Zr3Ti3GaBi2 (P-62m) by MACE-MPA-0 (machine-learned potential) => enthalpy of formation -0.4 eV/atom
Al₄PAs₂Sb (I-42m, no. 121) by DFT (r2SCAN) => harmonic mean of the directional hole effective masses 0.321 m0
wurtzite CdS (P6₃mc, no. 186) by hybrid DFT (HSE06) => a 4.177 angstrom, c lattice constant 6.785 angstrom, density 4.681 g/cm^3, average nearest-neighbor distance ⟨dNN⟩ 2.552 angstrom, average distance from S to its 4 nearest neighbors 2.553 angstrom; vs lab value: a = 4.135, c = 6.749 Å (wurtzite, from (10-10) surface unit mesh, LEED intensity analysis), density = 4.9 g/cm³
RuRh₂Pd(10-10) surface (R-3m, no. 166), 7.7 Å slab by DFT (PBEsol) => electronic DOS in a window of about ±0.2 eV centered on the Fermi energy 1.417 states/eV per atom
Li₄OBrCl (Cmcm, no. 63) by DFT (r2SCAN) => average volume per atom 14 Å³/atom
YHg₃ (P6₃/mmc, no. 194), Ag-for-Hg substitution, 1 in every 18 substituted by DFT (r2SCAN) => electronic DOS in a window of about ±0.4 eV centered on the Fermi energy 0.513 states/eV per atom
Zr₅S₈ (C2/m, no. 12), neutral vacancy on the Zr sublattice (site 2 of 3), 26-atom cell, Zr-rich growth conditions by DFT (PBEsol) => formation energy E_f 4.3 eV
ReSeTe (F-43m, no. 216) by hybrid DFT (HSE06) => theoretical energy band gap 0.6 eV
rock-salt NpTe(110) surface, 4.3 Å slab by DFT (r2SCAN) => E_vac − EF 3.4 eV
rock-salt ZnO, Sc-for-Zn substitution, 1 in every 27 substituted by DFT (PBEsol) => theoretical width of the largest electronic gap close to EF 0.924 eV, theoretical gap between the highest occupied and lowest unoccupied levels 0.000 eV; vs lab value: undoped ZnO (P63mc): band gap = 3.2 eV (bulk)
Sc₆As₃PS₂ (P-1, no. 2), N-for-S substitution, 1 in every 6 substituted by DFT (r2SCAN) => electronic DOS in a window of about ±0.4 eV centered on the Fermi energy 0.272 states/eV per atom
Ti₂VMo₂, slab cut parallel to the (0001) plane, with a thickness of about 14 Å, orientation given in the ordered crystal's own axes by hybrid DFT (HSE06) => electronic DOS in a window of about ±0.2 eV centered on the Fermi energy 0.825 states/eV per atom
Ag2Al (P21/m), (010) surface, 6.0 Å film by hybrid DFT (HSE06) => E_vac − EF 4.1 eV
CdZn₄Se₄Te (Imm2, no. 44) by MACE-MPA-0+D3(BJ) (machine-learned potential) => incompressibility 57 GPa
Si3GeS8 (P1) by PET-MAD-S 1.6+D3(BJ) (machine-learned potential) => average volume per atom 23 Å³/atom
Ir₄Pt₂AlCo₅ (I4/mmm, no. 139) by PET-OMat-S (machine-learned potential) => average volume per atom 13 Å³/atom